PET-MAD-S 1.6+D3(BJ) (machine-learned potential) gives In$_5$GaAs$_2$Sb$_4$ (C2) a lowest zone-center optical phonon frequency (negative if imaginary) of 44.03 1/cm.

DFT-PBEsol predicts that TiVSn (I4/mmm) has a lowest zone-center optical phonon frequency (negative if imaginary) of 88.73 1/cm.

PET-OMat-S (machine-learned potential) gives Nb$_2$VW (Fm$\bar{3}$m) a lowest zone-center optical phonon frequency (negative if imaginary) of 157.8 1/cm.

MEAM (force field) predicts that Fe2CoNi3 (Cmmm) has a lowest zone-center optical phonon frequency (negative if imaginary) of 168.9 1/cm.

DFT-PBEsol predicts that Pd2AgSb (Fm-3m) has a lowest zone-center optical phonon frequency (negative if imaginary) of 116.4 1/cm.

MACE-MPA-0+D3(BJ) (machine-learned potential) predicts that ordered Sn$_{0.5}$Ge$_{0.5}$Bi$_2$Te$_4$ (Cm) has a lowest zone-center optical phonon frequency (negative if imaginary) of 35.60 1/cm.

rev-vdW-DF2 gives ZrTeSe$_4$ (P2/m) a lowest zone-center optical phonon frequency (negative if imaginary) of 36.38 1/cm.

DFT-PBEsol gives Ba2PtCuZn6 (R-3m) a lowest zone-center optical phonon frequency (negative if imaginary) of 44.56 1/cm.

PET-OMat-S (machine-learned potential) predicts that TaWMo4 (Cmmm) has a lowest zone-center optical phonon frequency (negative if imaginary) of 138.8 1/cm.

PET-OMAD-S (machine-learned potential) gives Mg$_5$AgSn$_4$ (P4/mmm) a lowest zone-center optical phonon frequency (negative if imaginary) of 19.30 1/cm.

DFT-PBEsol gives RuCo$_5$Ni (R3m) a lowest zone-center optical phonon frequency (negative if imaginary) of 69.48 1/cm.

PET-OMat-S (machine-learned potential) predicts that BaCu$_2$Ga$_5$ (Immm) has a lowest zone-center optical phonon frequency (negative if imaginary) of 60.31 1/cm.

DFT-PBEsol gives Y$_2$Sc$_2$AlN$_5$ (C2/m) a lowest zone-center optical phonon frequency (negative if imaginary) of -135.9 1/cm.

DFT-PBEsol gives ordered Mg$_{0.4}$Hg$_{0.2}$Zn$_{0.4}$Se (I$\bar{4}$m2) a lowest zone-center optical phonon frequency (negative if imaginary) of 28.02 1/cm.

DFT-PBEsol predicts that PtNi$_2$Cu$_3$ (P3m1) has a lowest zone-center optical phonon frequency (negative if imaginary) of 54.01 1/cm.

DFT-PBEsol gives Y$_3$NiIn$_2$Ga$_3$ (P$\bar{6}$2m) a lowest zone-center optical phonon frequency (negative if imaginary) of 85.86 1/cm.

SevenNet-l3i5 (machine-learned potential) predicts that ordered Mg$_{0.2}$Zn$_{0.8}$O (Immm) has a lowest zone-center optical phonon frequency (negative if imaginary) of 105.4 1/cm.

SevenNet-0 (machine-learned potential) predicts that Ba2IrO3 (Immm) has a lowest zone-center optical phonon frequency (negative if imaginary) of 72.43 1/cm.

DFT-PBEsol gives Ca$_3$MgAg$_2$ (P4/mmm) a lowest zone-center optical phonon frequency (negative if imaginary) of 59.45 1/cm.

SevenNet-l3i5 (machine-learned potential) gives AgAuSn (F$\bar{4}$3m) a lowest zone-center optical phonon frequency (negative if imaginary) of 81.22 1/cm.

DFT-PBEsol gives CdSnS2 (P63mc) a lowest zone-center optical phonon frequency (negative if imaginary) of 23.49 1/cm.

PET-OMAD-S (machine-learned potential) gives BaLa3 (P4/mmm) (remark: doubtful: it relaxed to a cell whose proportions differ from the given one's by over 8%) a lowest zone-center optical phonon frequency (negative if imaginary) of -54.07 1/cm.

PET-OMAD-S (machine-learned potential) gives Ta6WMo5 (Immm) a lowest zone-center optical phonon frequency (negative if imaginary) of 107.4 1/cm.

SevenNet-l3i5+D3(BJ) (machine-learned potential) predicts that IrBiS (Pca2$_1$) has a lowest zone-center optical phonon frequency (negative if imaginary) of 67.67 1/cm.

MACE-MPA-0 (machine-learned potential) gives Zr8Sn (I4/mmm) a lowest zone-center optical phonon frequency (negative if imaginary) of 52.86 1/cm.

DFT-r2SCAN gives MnCoAlB2 (Amm2) a lowest zone-center optical phonon frequency (negative if imaginary) of 188.6 1/cm.

DFT-PBEsol predicts that Ca$_2$RhN$_2$ (I4/mmm) has a lowest zone-center optical phonon frequency (negative if imaginary) of 173.7 1/cm.

DFT-PBEsol gives Nb$_5$In (P4/mmm) a lowest zone-center optical phonon frequency (negative if imaginary) of 88.54 1/cm.

MACE-MPA-0 (machine-learned potential) gives BiTeS2O (P4/nmm) a lowest zone-center optical phonon frequency (negative if imaginary) of 28.95 1/cm.

rigid-ion Morse (force field) predicts that TiSiO$_4$ (P$\bar{4}$2$_1$m) has a lowest zone-center optical phonon frequency (negative if imaginary) of 159.1 1/cm.

SevenNet-0 (machine-learned potential) gives CrCoPt$_2$ (I4/mmm) (remark: not the ground state) a lowest zone-center optical phonon frequency (negative if imaginary) of 77.11 1/cm.

DFT-r2SCAN predicts that Ti2CoAl (R3m) (remark: doubtful) has a lowest zone-center optical phonon frequency (negative if imaginary) of 92.77 1/cm.